compound, system, functional, remark, mean H-O ICOHP (added H bonded to 1 O) [eV], mean H-O bond order ICOBI (added H bonded to 1 O)
reconstructed hydroxylated hexagonal La2O3(0001) with OH groups after adsorption of 0.8 HCl/nm², 1.20 nm² surface cell, r2SCAN+rVV10, from a provisional projection, -9.24, 0.79
otherwise clean (10-10) surface of wurtzite ZnO at an adsorbed hydrogen coverage of 17.9 atoms nm⁻², 1.34 nm² surface cell, r2SCAN+rVV10, "a rebuilt layer, which a real surface needn't reach; from a provisional projection", -9.37, 0.77